crystal & case & theory & remark & result \\
\hline
gaseous C3H11Si3 (SMILES [CH]1[SiH2]C[SiH2]C[SiH2]1) & - & ωB97M-V//ωB97X-D3(BJ) & not checked against measurements & adiabatic EA 1.88 eV \\
gaseous ZnH(OH) & name: hydrido(hydroxo)zinc & r²SCAN-D4//ωB97X-D3(BJ) & not checked against measurements; the ion is at best metastable & adiabatic EA -0.05 eV; E(neutral) − E(anion) at the anion's equilibrium geometry 0.66 eV \\
gaseous OsH & name: osmium monohydride & CCSD(T)//ωB97X-D3(BJ) & not checked against measurements; a ground state's spin is unsure; spin-contaminated & adiabatic EA 0.97 eV; E(neutral) − E(anion) at the anion's equilibrium geometry 0.97 eV \\
gaseous Fe(CO)4(SMe2) & name: tetracarbonyl(dimethyl sulfide)iron & B2GP-PLYP-D3(BJ)//ωB97X-D3(BJ) & not checked against measurements; the double hybrid and the other functionals disagree; spin-contaminated & adiabatic electron affinity (AEA) with the anion as a loose complex of fragments -0.53 eV \\
gaseous c-C2H4O & name: ethylene oxide & CCSD(T)//ωB97X-D3(BJ) & not checked against measurements; the ion is at best metastable & adiabatic electron affinity (rearranged anion) -0.71 eV; VDE of the rearranged anion 1.71 eV \\
gaseous C4HF6 (SMILES FC1(F)[CH]C(F)(F)C1(F)F) & - & ωB97M-V//ωB97X-D3(BJ) & not checked against measurements & adiabatic EA 3.14 eV \\
gaseous RuCpCl & name: chloro(cyclopentadienyl)ruthenium & PBE0-D3(BJ)//ωB97X-D3(BJ) & not checked against measurements; a ground state's spin is unsure & adiabatic EA 0.79 eV; E(neutral) − E(anion) at the anion's equilibrium geometry 0.94 eV \\
gaseous SeHCl & name: chlorohydridoselenium & PBE0-D3(BJ)//ωB97X-D3(BJ) & this method's mean absolute error is over its lab check's limit & adiabatic EA 1.73 eV \\
gaseous ScCl2(NHMe2) & name: dichloro(dimethylamine)scandium & ωB97M-V//ωB97X-D3(BJ) & not checked against measurements; a ground state's spin is unsure; spin-contaminated & adiabatic EA 0.26 eV \\
gaseous ZrClBr2 & name: dibromochlorozirconium & CCSD(T)//ωB97X-D3(BJ) & not checked against measurements; a ground state's spin is unsure & adiabatic EA 1.43 eV; E(neutral) − E(anion) at the anion's equilibrium geometry 1.70 eV \\
gaseous InCl3(CO) & name: carbonyltrichloroindium & r²SCAN-D4//ωB97X-D3(BJ) & not checked against measurements; the ion is at best metastable & adiabatic EA 2.31 eV; E(neutral) − E(anion) at the anion's equilibrium geometry 3.23 eV \\
gaseous CF2OH & - & ωB97M-V//ωB97X-D3(BJ) & not checked against measurements & adiabatic EA 1.40 eV \\
gaseous AsFBr & name: bromofluoroarsenic & CCSD(T)//ωB97X-D3(BJ) & not checked against measurements; a ground state's spin is unsure & adiabatic EA 1.59 eV; E(neutral) − E(anion) at the anion's equilibrium geometry 1.73 eV \\
gaseous Ir(MeCp)(C2H4)2 & name: bis(ethylene)(methylcyclopentadienyl)iridium & B2GP-PLYP-D3(BJ)//ωB97X-D3(BJ) & not checked against measurements; the ion is at best metastable & adiabatic EA -0.62 eV; E(neutral) − E(anion) at the anion's equilibrium geometry 0.26 eV \\
gaseous Si(CH2Ph)F3 & name: (benzyl)trifluorosilane & r²SCAN-D4//ωB97X-D3(BJ) & this method's mean absolute error is over its lab check's limit; the ion is at best metastable & adiabatic EA -0.39 eV \\
gaseous NiCl & name: nickel monochloride & B2GP-PLYP-D3(BJ)//ωB97X-D3(BJ) & not checked against measurements; spin-contaminated; an electronic state is unsure; a ground state's spin is unsure & adiabatic EA 1.67 eV \\
gaseous SiH2BrI & name: bromoiodosilane & ωB97M-V//ωB97X-D3(BJ) & not checked against measurements & adiabatic EA 0.91 eV; E(neutral) − E(anion) at the anion's equilibrium geometry 2.56 eV \\
gaseous NbCl4(NH3) & name: amminetetrachloroniobium & ωB97M-V//ωB97X-D3(BJ) & not checked against measurements & adiabatic EA 2.40 eV \\
gaseous Mn(CO)2 & name: dicarbonylmanganese & ωB97M-V//ωB97X-D3(BJ) & not checked against measurements; a ground state's spin is unsure; spin-contaminated & adiabatic EA 0.71 eV; E(neutral) − E(anion) at the anion's equilibrium geometry 0.85 eV \\
gaseous Ga(NHMe)3 & name: tris(methylamido)gallium & r²SCAN-D4//ωB97X-D3(BJ) & not checked against measurements; the ion is at best metastable & adiabatic EA 0.01 eV; E(neutral) − E(anion) at the anion's equilibrium geometry 0.65 eV \\
gaseous SOF2 & name: thionyl fluoride & r²SCAN-D4//ωB97X-D3(BJ) & this method's mean absolute error is over its lab check's limit & adiabatic EA 1.27 eV \\
gaseous ZnEt2(OH2) & name: aquadiethylzinc & r²SCAN-D4//ωB97X-D3(BJ) & not checked against measurements; the ion is at best metastable; a dipole-bound anion wouldn't show in this basis & adiabatic electron affinity (AEA) with the anion as a loose complex of fragments -0.22 eV \\
gaseous GeH2(OH)2 & name: dihydroxygermane & ωB97M-V//ωB97X-D3(BJ) & not checked against measurements; the ion is at best metastable & adiabatic EA -0.60 eV; E(neutral) − E(anion) at the anion's equilibrium geometry 1.05 eV \\
gaseous TiCl3Br & name: bromotrichlorotitanium & ωB97M-V//ωB97X-D3(BJ) & not checked against measurements; unsure, as CCSD(T) disagrees & adiabatic EA 3.16 eV; E(neutral) − E(anion) at the anion's equilibrium geometry 3.58 eV \\